When Al(CH3)F* → Al(CH3)* + F* on Al/Rh-terminated RhAl(110) with 6.9 Al(CH3)/nm² preadsorbed (1.01 nm² cell) is calculated with harmonic transition-state theory on optB88-vdW//rev-vdW-DF2 (remark: the same calculation in rev-vdW-DF2 missed its lab check on clean surfaces' barriers; the layer rearranges into a higher form than its reference, and a lower one may exist; an adsorbed state may be short-lived; the saddle has no imaginary mode on a rigid slab; the surface itself rearranges), the lg(k_fwd/s⁻¹) at 200 °C is -1.8, the lg(k_fwd/s⁻¹) at 300 °C is 0.9 and the lg(k_fwd/s⁻¹) at 400 °C is 2.8.
When a suspended (100)-oriented film, 1.22 nm in thickness, of AlPt (P2_13, no. 198) (10 atomic layers, both faces Al/Pt-terminated and cut 0.92 Å above the next Al/Pt layer, with 4.2 F atoms/nm² adsorbed in an ordered layer on the top face, 300 K, current along the more conductive in-plane <100> axis) is calculated with RPBE on rescaled r²SCAN geometries (remark: not checked against measurements), the conductance per unit width in the ballistic limit is 4.30 G₀/nm, the conductance per unit cross-section in the ballistic limit is 0.270 ×10¹⁵ S/m², the area-normalized ballistic conductance relative to bulk is 1.16, the relative conductivity σ/σ_bulk (constant-τ approximation, same τ for both) is 1.10 and the G_bal/G_bal,clean along the same crystal direction is 0.843.
When intact adsorbed HNEt2 on clean (0001) face of Al2O3 in the alpha phase (coverage 0.73 per nm²) is calculated with r²SCAN on r²SCAN+rVV10 geometries, the adsorbate-induced vacuum level shift relative to the adsorbate-free surface is -0.69 eV.
We ran PBE0-D3(BJ)//ωB97X-D3(BJ) on the oxidative addition reaction Ru(PF3)4 + HCl → RuHCl(PF3)4 in the gas phase (remark: the same calculation in ωB97M-V missed its lab check on activation energies) and found that its enthalpy of activation at 298 K (singlet pathway, from separated reactants) is -47.5 kJ/mol.
We ran DD-PBE0 on HSE06 geometries on Ge on Si's site next to S on Si's site in diamond cubic Si (Fd-3m) (charge +1, spin 1/2, about C3v symmetry, nucleus: Si with 4 Si at 2.35 to 2.36 Å, 5.76 Å from the atom with the most spin, mean of 3 alike) (remark: the isotropic part lacks core polarization) and found that its isotropic hyperfine constant a(²⁹Si) is -26.2 MHz and its axial component b of the ²⁹Si hyperfine tensor (A∥ = a + 2b) is -1.40 MHz.
We ran HSE06 on r²SCAN geometries on an O atom (bonded to 1 Ga and 2 Zn; 3.38 Å from the defect) at interstitial H (charge +1; as a hydroxyl; nearest metals Zn at 2.3 Å, Zn at 2.4 Å, Zn at 2.4 Å, Ga at 2.6 Å and Zn at 3.1 Å) in amorphous gallium zinc oxide with an atomic Ga:Zn ratio of 1:5 (remark: such values missed their lab check; a learned potential made the glass; includes a lasting rearrangement of the glass) and found that its ¹⁷O quadrupolar coupling constant C_Q is 4.80 MHz.
We ran r2SCAN meta-GGA on an O atom (bonded to 1 In, 1 Ga and 2 Zn; 2.82 Å from the defect) at an O vacancy holding one H (charge -1; as H on metal; the missing O was bonded to 2 In and 1 Ga; nearest metals Ga at 2.0 Å, In at 2.4 Å, In at 2.4 Å, Zn at 3.1 Å and Ga at 3.1 Å) in amorphous In-Ga-Zn-O (In:Ga:Zn = 2:1:3) (remark: such values missed their lab check; a learned potential made the glass; it may ionize in a larger cell; metals trap two of the electrons, and in HSE06 such forms are almost never as stable as charge +1; includes a lasting rearrangement of the glass) and found that its ¹⁷O quadrupolar coupling constant C_Q is -2.39 MHz and its quadrupole asymmetry parameter η is 0.82.
We ran HSE06 hybrid DFT on Ga replacing Zr paired with the O vacancy in monoclinic O2Zr (P2_1/c, no. 14) (charge +2, spin 1/2, on the O site with 3 Zr at a mean 2.09 Å, about C1 symmetry, nucleus: Zr with 7 O at 2.04 to 2.30 Å, 4.47 Å from the atom with the most spin) (remark: the isotropic part lacks core polarization) and found that its Zr-91 spin-dipolar hyperfine constant A_dip (A∥ = A_iso + 2A_dip) is -0.70 MHz.
When Al on Si's site next to a vacancy of O in alpha-quartz SiO2 (P3221) (net spin 1 μB at charge 0 and 0 μB at charge -1) is calculated with HSE06 + one-dimensional multiphonon theory (remark: one charge is never the lowest (negative U); such values missed their lab check badly, and real capture can be far faster), the electron capture cross-section σn at 300 K via direct multiphonon emission, defect charge q = 0 before capture is 1e-18 cm², the electron capture cross-section σn at 150 K via direct multiphonon emission, defect charge q = 0 before capture is 1.6e-19 cm², the electron capture cross-section σn at 450 K via direct multiphonon emission, defect charge q = 0 before capture is 6.2e-18 cm², the direct multiphonon electron capture coefficient at 300 K for the defect in charge state 0 is 1.7e-11 cm³/s and the Ea of the electron capture cross section around 300 K, defect initially in charge state 0 is 0.10 eV.
We ran ωB97X-D3(BJ) on the exchange reaction MoOCl3(g) + Zn(C2H5)2(g) → MoO(C2H5)Cl2(g) + Zn(C2H5)Cl(g) and found that its ΔSr(T = 298 K, P = 1 bar) is -9.6 J/(mol K) and its zero-point vibrational energy contribution to the heat of reaction is 2.3 kJ/mol.
We ran binary-encounter-Bethe (BEB) theory on G0W0 levels//ωB97X-D3(BJ) on gaseous MoCpH(CO)3 (name: tricarbonyl(cyclopentadienyl)hydridomolybdenum) (remark: not checked against measurements) and found that its total ionization cross section at an incident electron energy of 8 eV is 0.0211 Å², its total ionization cross section at an incident electron energy of 10 eV is 0.768 Å², its total ionization cross section at an incident electron energy of 12 eV is 2.12 Å², its total ionization cross section at an incident electron energy of 15 eV is 4.36 Å², its total ionization cross section at an incident electron energy of 20 eV is 9.80 Å² and its total ionization cross section at an incident electron energy of 30 eV is 18.0 Å².
When SiGe (F-43m) with Cd on 3.12% of the Ge sites (7.3×10²⁰ cm⁻³) (ordered alloy, periodic array of neutral dopants, at the undoped r2SCAN lattice, no spin-orbit coupling) is calculated with r2SCAN meta-GGA (remark: not checked against measurements), the Ev(doped) − Ev(undoped) for the lowest sublevel of the split edge is -0.551 eV, the spectral weight (SW) of the lowest of the levels split from the top of the valence band is 26 %, the shift caused by doping in the second lowest of the levels split from the top of the valence band is 0.348 eV and the spectral weight of the second-lowest VBM-derived level is 72 %.
When the Al-Co complex formed by replacing two Cu atoms with one Al and one Co in Cu (Fm-3m, no. 225) (108-site supercell, 4.38 Å apart, on lattice sites 4.37 Å apart, sharing 2 host neighbours) is calculated with PBEsol on rescaled r²SCAN geometries (remark: the same calculation in r2SCAN missed its lab check on indium's pairs in Cu and Ag), the Eb (positive if bound) is 0.030 eV.
When Ba,Nb:ZrO2, orthorhombic Pbcn, 6.25% Ba + 12.5% Nb on cation sites (stress-free, one quasi-random Zr26Nb4Ba2O64 cell) is calculated with r2SCAN meta-GGA (remark: not checked against measurements), the pseudocubic lattice parameter, shortest axis is 5.005 Å, the middle pseudocubic lattice parameter is 5.252 Å and the length of the longest pseudocubic cell edge is 5.697 Å.
We ran r²SCAN+rVV10 on a Pca2_1 HfO2 (101) slab in vacuum (5 cation layers) (polar axis c, bare) (remark: not checked against measurements; it may have no barrier to the lower form; only metastable; the k-mesh can miss a band edge) and found that its Eea (positively polarised face) is 1.61 eV.
When the reaction Ni* + THF(g) → Ni(THF)* at the added Ni atom (originally bonded to 4 Cl) on NiCl2(10-14) slab with one more NiCl2 unit (1.44 nm² cell) is calculated with HSE06-D3(BJ)//r²SCAN+rVV10 (remark: not checked against measurements), the reaction energy of ligand uptake is -1.29 eV.
We ran HSE06 on r²SCAN geometries on an O atom (bonded to 3 Ga; 2.13 Å from the defect) at an O vacancy with two H 4.0 and 5.8 Å away (charge +2; as one H on metal and a hydroxyl; the missing O was bonded to 3 Ga; the metals nearest to the vacant site are Ga at 2.1 Å, Ga at 2.2 Å, Ga at 2.6 Å, Ga at 2.8 Å and Ga at 3.0 Å) in amorphous indium gallium oxide with an atomic In:Ga ratio of 1:5 (remark: such values missed their lab check; a learned potential made the glass; includes a lasting rearrangement of the glass) and found that its ¹⁷O quadrupolar coupling constant C_Q is 3.96 MHz.
We ran binary-encounter-Bethe (BEB) theory on G0W0 levels//ωB97X-D3(BJ) on gaseous Al(SH) (name: (sulfanyl)aluminium) (remark: this method missed its lab check) and found that its σ_max (total electron-impact ionization) is 8.45 Å².
When As replacing N paired with Mn replacing Ga in wurtzite GaN (charge 0, spin 2, about C3v symmetry, nucleus: N with 4 Ga at 1.99 to 2.01 Å, 2.54 Å from the atom with the most spin) is calculated with HSE06 hybrid DFT, the a_iso(¹⁴N) is 1.64 MHz, the nitrogen-14 anisotropic hyperfine parameter (A∥ − a)/2 is 0.21 MHz, the CQ(¹⁴N) is 0.53 MHz, the η is 0.00, the Voronoi atomic spin population ρ is 0.018 electrons and the Ns↑ − Ns↓ in the atom's PAW sphere is 0.002 electrons.
When the reaction CH2C(C)CH* → CH2CC* + CH* on Al-terminated RuAl(100) precovered with 1.9 tmm per nm² (1.07 nm² cell, tmm: trimethylenemethane) is calculated with r²SCAN+rVV10//rev-vdW-DF2 (remark: not checked against measurements), the ΔE_rxn (species adsorbed separately) is 0.16 eV.
We ran HSE06 on r²SCAN geometries on a Ga atom (bonded to 4 O; to 5 O without the defect; 3.98 Å from the defect) at an O vacancy (charge +2; the missing O was bonded to 3 Ga; nearest metals Ga at 2.4 Å, Ga at 2.5 Å, Ga at 2.7 Å, Ga at 3.1 Å and Ga at 3.7 Å) in glassy Ga2O3 (remark: such values missed their lab check; a learned potential made the glass; includes a lasting rearrangement of the glass) and found that its ⁷¹Ga quadrupole coupling constant (C_Q) is 31.3 MHz.
We ran r2SCAN meta-GGA on an interstitial B atom in N3Nb4 (I4/mmm, no. 139) (under 1 bar each of B2H6 and H2, if no compound forms) (remark: not checked against measurements; beyond the dilute limit, so only a formal value) and found that its common logarithm of the equilibrium B-to-host atom ratio in solid solution at 100 °C is 14.9, its common logarithm of the equilibrium B-to-host atom ratio in solid solution at 400 °C is 10.1 and its common logarithm of the equilibrium B-to-host atom ratio in solid solution at 800 °C is 8.0.
We ran rev-vdW-DF2 on the reaction H2* + Cl* → HCl* + H* on Al-terminated D023-ZrAl3(110) (remark: not checked against measurements) and found that its ΔE_rxn (species adsorbed separately) is 1.34 eV.
We ran HSE06-D3(BJ)//r²SCAN+rVV10 on the reaction Ga(OCH3)* + F* + CH3OH(g) → Ga(OCH3)2* + HF(g) at a top Ga atom (originally bonded to 6 F) on GaF3(01-12) at its sixfold site (2.01 nm² cell) (remark: not checked against measurements; a state may be metastable) and found that its reaction energy of ligand uptake is -0.03 eV.
When O-site N near the a-Al2O3/a-InGa3Zn2O8 interface (0.7 Å into the amorphous Al2O3 from interface 1, at a site bonded to 3 Al) is calculated with HISS (remark: one site in one model; includes a wider rearrangement of the stack; not converged with the cell's size; an unsure charge correction; the same calculation in HSE06 missed its lab check), the defect level (+5/+4) above EV of a-InGa3Zn2O8 is 1.86 eV and the defect level (+4/+1) above EV of a-InGa3Zn2O8 is 2.01 eV.
When the band of the bend of PH bonded to two In and P (the higher in wavenumber of 2 such; 4 modes per cell) on InP(100)-(2×2), ending in P dimers with one H each (1.4 nm² cell) is calculated with GGA-PBEsol (remark: not checked against measurements), the out-of-plane IR intensity per cell is 0.8 km/mol.
We ran PBEsol ΔSCF on HSE06 geometries on an added P atom (bonded to 3 N at 1.70 to 1.76 Å; 2.1 Å into the amorphous Si3N4 from the interface) at a Si dangling bond (backed by three N) with P in place of the Si (charge 0; 2.1 Å into the amorphous Si3N4 from the interface) in a stack of SiO2-on-Si3N4 structure (remark: atoms' shifts narrowly missed their lab check; one small model of the interface) and found that its P 2p3/2 BE vs. amorphous Si3N4 VBM (calibrated to one measured line) is 130.85 eV.
When Ga replacing Mg in MgO (Fm-3m, no. 225) (charge 0, spin 1/2, about Oh symmetry) is calculated with r²SCAN on HSE06 geometries (remark: this charge is never the stable one), the total spin population on the Ga atoms is 0.38 electrons, the total spin population on the Mg atoms is 0.11 electrons and the total spin population on the O atoms is 0.52 electrons.
When the As vacancy paired with an interstitial H atom in zinc-blende AlAs (charge -1, Cs symmetry, local vibrational mode: the 2nd highest of 5, a bend or wag of H across its bonds to Al and Al) is calculated with HSE06 at r²SCAN's lattice, the harmonic vibrational frequency (64-site supercell, single k-point) is 489 cm^-1.
We ran GGA-PBEsol on w-Zn0.67Mg0.33O with 4.17% Sc and 2.08% compensating vacancies on the cation sublattice (stress-free, one quasi-random Zn29Mg16Sc2O48 cell, uniform polarization reversal through the layered hexagonal structure) and found that its c-axis spontaneous polarization, half the polarization change on switching is 75.8 μC cm⁻².
When solid Sn(tBu)2(OAc)2 (molecular crystal, space group P21/c, 4 formula units per primitive cell) is calculated with rev-vdW-DF2 (remark: this method missed its lab check on differences between like compounds; probably too high, as the crystal has no thermal expansion or disorder), the ΔS_sub(298 K, 1 bar) is 235 J/(mol K).
We ran HSE06 on r²SCAN geometries on AlAs (F-43m) with a substitutional tin concentration of 1.4×10²¹ cm⁻³ (6.25% of the aluminum sublattice) (periodic array of neutral dopants, at the undoped r2SCAN lattice, no spin-orbit coupling) (remark: this method missed its lab check) and found that its computed ΔEg (undoped host, same electron density, jellium background) is -0.069 eV, its electron optical effective mass (undoped host, same electron concentration, jellium background) is 0.417 m0 and its bare free-carrier plasmon energy of the impurity-free host with the same number of added electrons in jellium is 2.13 eV.